Calculated properties

At the r2SCAN ΔSCF on r2SCAN+rVV10 geometries level, an S atom (bonded to O and Cl, and to Al of the surface) of intact adsorbed SOCl2 on clean RuAl(110) slab (coverage 1.00 × 10¹⁴ cm⁻²) (remark: not checked against measurements; partly dissociated, with a bond stretched by over 18%; at best metastable, as a reacted form is lower) shows a ΔBE(S 2p3/2) vs. S bonded to O and 2 Cl in SOCl2(g) (adsorbate-free surface work function added) of -6.74 eV, an initial-state part of the S 2p3/2 shift (relative to S bonded to O and 2 Cl in gaseous SOCl2, after adding the adsorbate-free surface's work function) of -2.55 eV and a final-state (screening) part of the S 2p3/2 shift (relative to S bonded to O and 2 Cl in gaseous SOCl2, after adding the adsorbate-free surface's work function) of -4.19 eV. According to HSE06 ΔSCF on r2SCAN+rVV10 geometries, an S atom (in OS; bonded to O, and to Si of the surface) of reacted SOCl2 (split into OS (on Si) and 2 × Cl (on Si)) on bare Si(100), with buckled dimers (p(2×2)) (coverage 0.85 per nm²) (remark: not checked against measurements; other products may be lower; less sure, as electrons probably drifted into a level that the hole pulls down) has a S 2p3/2 binding energy shift vs. gaseous SOCl2 (reference S bonded to O and 2 Cl) of -6.75 eV. At the r2SCAN ΔSCF on r2SCAN+rVV10 geometries level, an S atom (in a molecule with no bond to the surface; bonded to 3 O and C) of intact adsorbed MeSO3H on hydroxylated α-cristobalite SiO2(101) (single silanols, 4.9 OH/nm²) (coverage 0.61 × 10¹⁴ cm⁻²) (remark: not checked against measurements) shows a S 2p3/2 XPS chemical shift vs. gas-phase CH3SO3H (S bonded to 3 O and C) of -0.52 eV, an initial-state part of the S 2p3/2 shift (relative to S bonded to 3 O and C in gaseous MeSO3H) of 0.27 eV and a final-state (screening) part of the S 2p3/2 shift (relative to S bonded to 3 O and C in gaseous MeSO3H) of -0.79 eV. According to r2SCAN ΔSCF on r2SCAN+rVV10 geometries, an S atom (in C6H5S; bonded to C, and to 2 Ru of the surface) of reacted PhSH (split into C6H5S (on O and Ru) and H (on Ru)) on Ru(0001)-(2×2) with 0.25 ML of O in hcp sites (coverage 0.99 × 10¹⁴ cm⁻²) (remark: not checked against measurements; other products may be lower) has a core-level S 2p3/2 binding-energy shift (relative to S bonded to H and C in gaseous PhSH, after adding the adsorbate-free surface's work function) of -2.05 eV, an initial-state part of the S 2p3/2 shift (relative to S bonded to H and C in gaseous PhSH, after adding the adsorbate-free surface's work function) of 1.31 eV and a final-state (screening) part of the S 2p3/2 shift (relative to S bonded to H and C in gaseous PhSH, after adding the adsorbate-free surface's work function) of -3.36 eV. At the PBEsol ΔSCF on r2SCAN+rVV10 geometries level, an S atom (in C4H9S; bonded to C, and to 3 Co of the surface) of reacted BuSH (split into C4H9S (on Co) and H (on Co)) on Co(0001) (clean surface) (coverage 1.19 × 10¹⁴ cm⁻²) (remark: not checked against measurements; other products may be lower) shows a core-level S 2p3/2 binding-energy shift (relative to S bonded to H and C in gaseous BuSH, after adding the adsorbate-free surface's work function) of -1.78 eV. At the HSE06 ΔSCF on r2SCAN+rVV10 geometries level, an S atom (bonded to 2 C, and to Hf of the surface) of intact adsorbed thiophene on hydroxylated monoclinic HfO2(-111), with 2.3 terminal OH and 2.3 bridging OH per nm² (coverage 0.76 per nm²) (remark: not checked against measurements) shows a core-level S 2p3/2 binding-energy shift (relative to S bonded to 2 C in gaseous thiophene) of -0.41 eV. According to RPBE ΔSCF on r2SCAN+rVV10 geometries, an S atom (bonded to 3 Ir of the surface) of reacted COS (split into CO (on Ir) and S (on Ir)) on Ir(111) (clean surface) (coverage 0.98 × 10¹⁴ cm⁻²) (remark: not checked against measurements; other products may be lower) has a S 2p3/2 binding energy shift relative to S bonded to C in gas-phase COS (work function of the adsorbate-free surface added) of -3.15 eV. At the PBEsol ΔSCF on r2SCAN+rVV10 geometries level, an S atom (bonded to H and C, and to 2 Mo of the surface) of intact adsorbed EtSH on Mo(110) (clean surface) (coverage 0.89 × 10¹⁴ cm⁻²) (remark: not checked against measurements; at best metastable, as a reacted form is lower) shows a core-level S 2p3/2 binding-energy shift (relative to S bonded to H and C in gaseous EtSH, after adding the adsorbate-free surface's work function) of -0.48 eV. At the PBEsol ΔSCF on r2SCAN+rVV10 geometries level, an S atom (in O2S; bonded to 2 O) of reacted SO2Cl2 (split into O2S (on Cu) and 2 × Cl (on Cu)) on Cu(111) (clean surface) (coverage 1.14 × 10¹⁴ cm⁻²) (remark: not checked against measurements; other products may be lower) shows a ΔBE(S 2p3/2) vs. S bonded to 2 O and 2 Cl in SO2Cl2(g) after adding Φ of the adsorbate-free surface of -6.85 eV. At the RPBE ΔSCF on r2SCAN+rVV10 geometries level, an S atom (bonded to 2 O, and to 2 Rh of the surface) of intact adsorbed SO2 on Rh(111) (clean surface) (coverage 1.01 × 10¹⁴ cm⁻²) (remark: not checked against measurements) shows a S 2p3/2 binding energy shift relative to S bonded to 2 O in gas-phase SO2, with the work function of the adsorbate-free surface added of -4.53 eV. According to r2SCAN ΔSCF on r2SCAN+rVV10 geometries, an S atom (bonded to O of the surface; accepting 2 H bonds from O) of adsorbed atomic S on amorphous Al2O3 with 7.2 OH per nm² (coverage 0.90 per nm²) (remark: not checked against measurements; one small patch, and a learned potential made the glass; the surface is metastable, as it has a lower form; at best metastable, as a reacted form is lower; less sure, as electrons probably drifted into a level that the hole pulls down) has a ΔBE(S 2p3/2) vs. gas-phase H2S (reference S bonded to 2 H) of -2.72 eV and a final-state term of ΔBE(S 2p3/2) vs. gas-phase H2S (reference S bonded to 2 H) of -1.97 eV. At the PBEsol ΔSCF on r2SCAN+rVV10 geometries level, an S atom (bonded to H and C, and to Zr of the surface; donating an H bond to O) of intact adsorbed EtSH on hydroxyl-covered monoclinic ZrO2(-111) with a bridging OH density of 4.5 × 10¹⁴ cm⁻² (coverage 0.75 × 10¹⁴ cm⁻²) (remark: not checked against measurements; at best metastable, as a reacted form is lower) shows a S 2p3/2 binding energy shift vs. S bound to H and C in gaseous EtSH of -1.07 eV. At the RPBE ΔSCF on r2SCAN+rVV10 geometries level, an S atom (bonded to 2 C, and to Co of the surface) of intact adsorbed thiophene on clean CoSi2(111) surface with Si–Co–Si trilayer termination (coverage 0.91 × 10¹⁴ cm⁻²) (remark: not checked against measurements) shows a core-level S 2p3/2 binding-energy shift (relative to S bonded to 2 C in gaseous thiophene, after adding the adsorbate-free surface's work function) of -1.22 eV. According to HSE06 ΔSCF on r2SCAN+rVV10 geometries, an S atom (in SH; bonded to H, and to Ga of the surface) of reacted H2S (split into SH (on Ga) and H (on N)) on clean GaN(10-10) slab (coverage 1.01 × 10¹⁴ cm⁻²) (remark: not checked against measurements; other products may be lower) has a ΔBE(S 2p3/2) vs. gas-phase H2S (reference S bonded to 2 H) of -3.26 eV. At the RPBE ΔSCF on r2SCAN+rVV10 geometries level, an S atom (in C2H5S; bonded to C, and to 3 W of the surface) of the adsorbed product of the step EtSH → SEt* + H* (EtSH dissociates at a bond to H) on W(110) (clean surface) (coverage 0.88 × 10¹⁴ cm⁻²) (remark: not checked against measurements; the product may have lower forms) shows a core-level S 2p3/2 binding-energy shift (relative to S bonded to H and C in gaseous EtSH, after adding the adsorbate-free surface's work function) of -1.55 eV.